{"compound": "SrAuZnGa2", "space_group": "I-4m2", "method": "r²SCAN+SOC", "computed band gap [eV]": 0.0}
{"compound": "triclinic Cd4SSe2Te3Zn2", "space_group": "#1", "system": "+1% biaxial strain parallel to (100)", "method": "HSE06", "lattice constant a [Å]": 7.040, "lattice constant b [Å]": 7.603, "lattice constant c [Å]": 7.606, "density [g/cm³]": 5.403, "mean distance to the nearest neighbour [Å]": 2.554, "shortest distance from Zn to its first shell of neighbours [Å]": 2.382}
{"compound": "Cs4TeSeS4", "space_group": "Cm", "method": "r²SCAN", "computed smallest direct gap [eV]": 1.465}
{"compound": "tetragonal titanium aluminum carbide (TiAlC2)", "space_group": "#123", "method": "PBEsol", "elastic constant C13 [GPa]": 128.6, "elastic constant C33 [GPa]": 390.6, "elastic constant C44 [GPa]": 80.92, "Drude plasma energy (mean over directions) [eV]": 5.518, "Drude plasma energy (in the basal plane) [eV]": 5.401, "Drude plasma energy (along c) [eV]": 5.744}
{"compound": "cubic magnesium ruthenium iridium germanide (MgRuIrGe)", "space_group": "#216", "method": "HSE06", "elastic constant C44 [GPa]": 103.5, "Poisson's ratio (Hill average)": 0.279, "longitudinal speed of sound in a polycrystal [km/s]": 5.569, "transverse speed of sound in a polycrystal [km/s]": 3.085, "elastic Debye temperature [K]": 427.3}
{"compound": "hexagonal lanthanum silver aluminum germanide (La3AgAl3Ge2)", "space_group": "#189", "method": "HSE06", "computed band gap [eV]": 0.0}
{"compound": "Li3Zn", "space_group": "P63/mmc", "method": "SevenNet-l3i5 (machine-learned potential)", "volume [Å³ per atom]": 17}
{"compound": "hexagonal Al3As2P", "space_group": "#186", "method": "LAK", "computed smallest direct gap [eV]": 2.695}
{"compound": "monoclinic C3N6Y2", "space_group": "#12", "system": "-3% biaxial strain parallel to (001)", "method": "HSE06", "computed band gap [eV]": 3.5}
{"compound": "LiMgInO3", "space_group": "Imm2", "method": "r²SCAN+D3(BJ)", "computed band gap [eV]": 3.4}
{"compound": "BaZnBO3F", "space_group": "P-6", "system": "+1% biaxial strain in the (11-20) plane", "method": "PET-MAD-S 1.6 (machine-learned potential)", "energy relative to the unstrained cell [meV/atom]": 1.083, "mean in-plane stress, positive in tension [GPa]": 1.288}
{"compound": "AlAsO4", "space_group": "Cmmm", "method": "PBEsol", "remark": "without LO-TO splitting", "highest zone-center phonon [cm⁻¹]": 825}
{"compound": "cubic HfTiAl4 intermetallic", "space_group": "#216", "method": "PBEsol", "remark": "doubtful", "electron-phonon coupling constant λ": 0.073, "electrons' mean free path at 300 K [nm]": 23.51}
{"compound": "rhombohedral sodium thallium oxide (NaTlO2)", "space_group": "#160", "method": "HSE06", "computed smallest direct gap [eV]": 1.768}
{"compound": "MgHgO2", "space_group": "R-3m", "method": "vdW-DF-C09", "volume [Å³ per atom]": 13}
{"compound": "AuCu6Si", "space_group": "P-6m2", "method": "HSE06", "computed band gap [eV]": 0.0}